Simulation summary

Task: estimate the DFT-PBEsol result for CoCaSi(100) surface (space group P4/nmm, tetragonal) (17.4 Å film).
Answer: density of states within about 0.2 eV of the Fermi level 0.710 states/eV per atom